CaLiGe₃ (P-3m1), temperature: melting, phases: both | ab initio molecular dynamics (r2SCAN, at a learned potential's melting point) | mean atomic volume of the crystal at the computed melting point from first-principles molecular dynamics: 21.99 Å3/atom